With r²SCAN+rVV10, we obtain for RhS2Br12 (R-3m) an ε_2^inter(3 eV) of 10 and an ε_2^inter(5 eV) of 4.4.

With DFT (r2SCAN), we obtain for Zr4NiAu (P4/mcc) an ε_2^inter(3 eV) of 13 and an ε_2^inter(5 eV) of 7.3.

With r²SCAN+rVV10, we obtain for Pb2SbBr (R-3m) an ε_2^inter(3 eV) of 24 and an ε_2^inter(5 eV) of 3.8.

With DFT (r2SCAN), we obtain for TaNiRhIr (Pmmm) an ε_2^inter(0.5 eV) of 18, an ε_2^inter(0.75 eV) of 27, an ε_2^inter(1 eV) of 30, an ε_2^inter(1.25 eV) of 29, an ε_2^inter(1.5 eV) of 32 and an ε_2^inter(2 eV) of 37.